Simulation summary

GGA-PBEsol gives the band of the C-C stretch of CH bonded to two C and Ru (mixed with the bend of CH bonded to two C and Ru; the higher in wavenumber of 2 such; 2 modes per cell) at the reacting site before the step O-Ru(C5H5)* + H2O → O-Ru(OH)* + CpH (earlier: RuCp2 binds at O-H and loses Cp as CpH) on low-cristobalite SiO₂(101) (single-silanol coverage: 4.9 nm⁻²) (A_cell = 1.6 nm²) (remark: such values missed their lab check in r2SCAN+rVV10) an intensity-weighted average harmonic wavenumber of 1352 cm-1.
PBEsol ΔSCF on r²SCAN+rVV10 geometries predicts that a surface O atom (bonded to 2 Hf; level with the adsorbate-free surface's top heavy atom) beside reacted Ta(NMe2)5 (split into C8H24N4Ta (on Hf and O) and C2H6N (on Hf)) on clean (001) face of HfO₂ in the monoclinic phase (θ = 0.95 nm⁻²) (remark: its lab check passed, but had no case like this; the surface is metastable, as it has a lower form; includes a rearrangement of the slab; other products may be lower) has an O 1s core-level binding energy (CLBE, from the surface's pre-adsorption vacuum level, aligned to one measured peak) of 535.09 eV and an O 1s binding energy shift relative to the substrate peak of -1.09 eV.
r²SCAN+rVV10 predicts that the band of the antisymmetric Ge-H stretch of GeH2 bonded to two Ge (one mode per cell) at the reacting site after the step Ge2H6(g) → Ge2H5* + H* (at the two atoms of one dimer (bare Si and bare Ge)) on otherwise H-covered Si(001)-2×1 (2.4 nm² cell) (remark: the product may have lower forms) has a harmonic frequency ω of 2118 cm-1, an anharmonicity-corrected wavenumber (Morse model) of 2039 cm-1 and an ω_harm (D in place of H) of 1510 cm-1.
r²SCAN+rVV10 predicts that an adsorbed 2-atom Zn cluster on the bare NiSi(010) surface, indexed in Pnma with the shortest axis as b (putative ground state, reactive adsorption included) (remark: it reacts with the surface, and a lower structure may well be missing; the thin slab distorts; the surface is metastable, as it has a lower form) has a shortest Zn-Zn distance in the cluster of 3.01 angstrom, a nearest-neighbor distance to a surface Si atom of 2.36 angstrom, a Bader charge transfer from the cluster to the support (positive when the cluster loses electrons) of 0.53 e, a Hirshfeld-partitioned net spin moment on the supported cluster of 0.0 μ_B and a cluster–substrate binding energy excluding the relaxation of the detached cluster (positive = bound) of 4.01 eV.